When ScGe2SbS5 (P3m1) is calculated with rVV10, the harmonic mean of the directional hole effective masses is 1.335 m_e.

When La4N3HF2 (Pm, monoclinic) is calculated with PBEsol (remark: doubtful), the harmonic mean of the directional hole effective masses is 1.169 m_e.

We ran LDA+U on BaSrZrTiO6 (Pmm2, orthorhombic) and found that its harmonic mean of the directional hole effective masses is 1.311 m_e.

We ran MS2 on La2ScAlO6 (Cm, monoclinic) and found that its harmonic mean of the directional hole effective masses is 2.454 m_e.

We ran PBE+D3(BJ) on W3MoSe4Te2S2 (Pm, monoclinic) and found that its harmonic mean of the directional hole effective masses is 0.924 m_e and its ΔE_mix vs. Pm W3MoSe4Te4 and Pm W3MoSe4S4 is 11.30 meV per atom.

We ran r2SCAN+D3(BJ) on an atomically thin sheet of In4Se3S (Pm, monoclinic) (N = 2 layers) and found that its harmonic mean of the directional hole effective masses is 3.336 m_e.

We ran PBE+U on ScCu3In2O6 (C2/m, monoclinic) (remark: doubtful) and found that its harmonic mean of the directional hole effective masses is 2.388 m_e.

When an atomically thin sheet of HfSSe (Cm, monoclinic) (N = 2 layers) is calculated with r2SCAN+D3(BJ) (remark: doubtful), the harmonic mean of the directional hole effective masses is 0.228 m_e.

When InGa2Al3As2P4 (Cm) is calculated with PBEsol, the harmonic mean of the directional hole effective masses is 0.271 m_e, the modulus of rigidity (Hill average) is 41.42 GPa, the Young's modulus (Voigt–Reuss–Hill average) is 105.4 GPa, the highest Γ-point phonon frequency of the simulation cell is 419.6 cm^-1 and the ΔE_mix vs. Cm InGa2Al3As6 and Cm InGa2Al3P6 is 2.103 meV per atom.

When Ba3CaZn2N4 (Amm2, orthorhombic) is calculated with PBE, the harmonic mean of the directional hole effective masses is 0.760 m_e and the highest Γ-point phonon frequency of the simulation cell is 654.6 cm^-1.

When Au3SbS3 (R3c, rhombohedral) is calculated with PBEsol, the harmonic mean of the directional hole effective masses is 0.426 m_e.

When an atomically thin sheet of Bi2Te3 (R-3m, rhombohedral) (N = 2 layers) is calculated with PBE+D3(BJ), the harmonic mean of the directional hole effective masses is 0.271 m_e.

We ran LDA on HfGeSi4N8 (R3m, rhombohedral) and found that its harmonic mean of the directional hole effective masses is 0.702 m_e, its modulus of rigidity (Hill average) is 181.3 GPa, its Young's modulus (Voigt–Reuss–Hill average) is 443.4 GPa, its elastic stiffness constant C11 is 538.7 GPa, its elastic stiffness constant C12 is 145.8 GPa and its elastic stiffness constant C13 is 125.8 GPa.

When InGaAl2O6 (Cm, monoclinic) is calculated with PBEsol, the harmonic mean of the directional hole effective masses is 4.076 m_e, the highest Γ-point phonon frequency of the simulation cell is 789.5 cm^-1 and the ΔE_mix vs. Cm GaAlO3 and Cm InAlO3 is 59.25 meV per atom.

We ran PBEsol on Hf4Ni4Pb3Si (P-43m, cubic) and found that its harmonic mean of the directional hole effective masses is 0.545 m_e, its highest Γ-point phonon frequency of the simulation cell is 285.1 cm^-1 and its ΔE_mix vs. F-43m HfNiSi and F-43m HfNiPb is 30.32 meV per atom.

We ran r2SCAN on Ga2Al3PSb4 (R3m, rhombohedral) and found that its harmonic mean of the directional hole effective masses is 0.148 m_e.

When Mg4ZnCdO6 (Cm) is calculated with PBEsol (remark: doubtful), the harmonic mean of the directional hole effective masses is 1.175 m_e.

When Ge3Si3N8 (Imm2, orthorhombic) is calculated with PBE, the harmonic mean of the directional hole effective masses is 0.770 m_e.

We ran PBEsol on LaYAl2O6 (R32, rhombohedral) (remark: doubtful) and found that its harmonic mean of the directional hole effective masses is 0.982 m_e.

When CdMg2ZnO4 (Amm2, orthorhombic) is calculated with PBE (remark: doubtful), the harmonic mean of the directional hole effective masses is 2.568 m_e.

We ran PBEsol on Li3In2CoO6 (C2/m) (remark: doubtful) and found that its harmonic mean of the directional hole effective masses is 4.847 m_e.

We ran PBEsol on LiTaO3 (C2/m) (remark: doubtful) and found that its harmonic mean of the directional hole effective masses is 1.450 m_e.

When an atomically thin sheet of Ge2SSe (P21/m, monoclinic) (thickness 1 layer) is calculated with LDA, the harmonic mean of the directional hole effective masses is 0.300 m_e.

When r-BN is calculated with PBEsol, the harmonic mean of the directional hole effective masses is 0.901 m_e.